The (11-20) surface of DyPdIn (P-62m) (ending in Dy over 3 Pd and, on the other side, ending in 2 Dy over In) was studied in r²SCAN, where its surface energy averaged over both terminations equals 1.35 J/m2 and its mean direction-averaged surface stress (tensile positive) equals 0.4 N/m. The (111) surface of Mn3Co20B6 (Fm-3m) (ending in MnCo6 over Co and, on the other side, ending in Co over Mn) was studied in r²SCAN, where its surface energy averaged over both terminations equals 2.42 J/m2 and its mean direction-averaged surface stress (tensile positive) equals 1.9 N/m. Within r²SCAN, the (20-1) facet of monoclinic Ca2Cu3Si (calcium copper silicide) (Cm, No. 8) (CaCu-terminated, with Cu beneath and, on the other side, Ca-terminated, with Si beneath) is found to have a surface energy averaged over both terminations of 0.73 J/m2 and a mean direction-averaged surface stress (tensile positive) of 0.8 N/m. The (010) facet of orthorhombic antiperovskite Ba3GeO (terminated by a half-occupied layer of Ba, with O beneath and, on the other side, terminated by a half-occupied layer of Ba, with BaGe beneath) was studied in r²SCAN+rVV10, where its surface energy averaged over both terminations equals 0.81 J/m2 and its mean direction-averaged surface stress (tensile positive) equals 0.3 N/m. The (011) facet of orthorhombic Ti3Mn2RuSi3 (titanium manganese ruthenium silicide) (Amm2, No. 38) (Mn-terminated, with Si beneath and, on the other side, TiMnSi-terminated, with Ru beneath) was studied in r²SCAN, where its surface energy averaged over both terminations equals 2.31 J/m2 and its mean direction-averaged surface stress (tensile positive) equals 0.9 N/m. Within r²SCAN, the (01-12) facet of rhombohedral Y-Rh-Pt compound Y2Rh3Pt (R-3m, No. 166) (terminated by a half-occupied layer of Y, with RhPt beneath and, on the other side, terminated by a half-occupied layer of Y, with 2 Rh beneath) is found to have a surface energy averaged over both terminations of 1.87 J/m2 and a mean direction-averaged surface stress (tensile positive) of 2.0 N/m. Within r²SCAN, the (100) facet of cubic Eu-Pt compound EuPt2 (Fd-3m, No. 227) (terminated by 2 Pt, with Eu beneath and, on the other side, Eu-terminated, with 2 Pt beneath) is found to have a surface energy averaged over both terminations of 1.46 J/m2 and a mean direction-averaged surface stress (tensile positive) of 1.8 N/m. The (13-3) facet of monoclinic MgZn2O3 (magnesium zinc oxide) (Cc, No. 9) (MgZn2O3-terminated, with MgZn2O3 beneath) was studied in r²SCAN, where its surface energy averaged over both terminations equals 1.28 J/m2 and its mean direction-averaged surface stress (tensile positive) equals -0.8 N/m. Within r²SCAN, the (001) surface of Sr3La4O9 (Cc) (ending in half a plane of O over Sr and O) is found to have a surface energy averaged over both terminations of 1.25 J/m2 and a mean direction-averaged surface stress (tensile positive) of 0.0 N/m. The (100) facet of L21 ScNi2Sn (terminated by 2 Ni, with ScSn beneath and, on the other side, ScSn-terminated, with 2 Ni beneath) was studied in r²SCAN, where its surface energy averaged over both terminations equals 1.74 J/m2 and its mean direction-averaged surface stress (tensile positive) equals 1.8 N/m. The (001) facet of tetragonal Sc-Ru-Ga compound Sc5RuGa4 (P4/mmm, No. 123) (Sc-terminated, with Ru beneath and, on the other side, Ga-terminated, with Sc, Ga, Sc, Ga and Sc beneath) was studied in r²SCAN, where its surface energy averaged over both terminations equals 1.36 J/m2 and its mean direction-averaged surface stress (tensile positive) equals 1.3 N/m. Within r²SCAN, the (110) facet of tetragonal Zn3BeSe4 (zinc beryllium selenide) (I-42m, No. 121) (Se-terminated, with 2 Zn beneath and, on the other side, ZnBeSe2-terminated, with Se beneath) is found to have a surface energy averaged over both terminations of 0.45 J/m2 and a mean direction-averaged surface stress (tensile positive) of 0.4 N/m. The (100) facet of monoclinic ordered NiGe0.75Si0.25 (Pm, No. 6) (terminated by a half-occupied layer of Ge, with Ni beneath and, on the other side, terminated by a half-occupied layer of Ge, with Ge and 2 Ni beneath) was studied in r²SCAN, where its surface energy averaged over both terminations equals 1.82 J/m2 and its mean direction-averaged surface stress (tensile positive) equals 2.6 N/m. The (101) facet of orthorhombic Li3Sr3Ni4N4 (lithium strontium nickel nitride) (Immm, No. 71) (Li-terminated, with Sr beneath and, on the other side, Sr-terminated, with Ni2N2 beneath) was studied in r²SCAN, where its surface energy averaged over both terminations equals 0.85 J/m2 and its mean direction-averaged surface stress (tensile positive) equals 0.9 N/m. Within r²SCAN+rVV10, the (01-18) surface of CuPt-ordered In2AsP (R3m) (ending in In2AsP over In2AsP) is found to have a surface energy averaged over both terminations of 0.76 J/m2 and a mean direction-averaged surface stress (tensile positive) of 0.5 N/m. The (110) facet of tetragonal La2Ni5C3 (lanthanum nickel carbide) (P4/mbm, No. 127) (terminated by a half-occupied layer of Ni, with C beneath and, on the other side, terminated by a half-occupied layer of Ni, with La beneath) was studied in r²SCAN, where its surface energy averaged over both terminations equals 2.03 J/m2 and its mean direction-averaged surface stress (tensile positive) equals 2.1 N/m.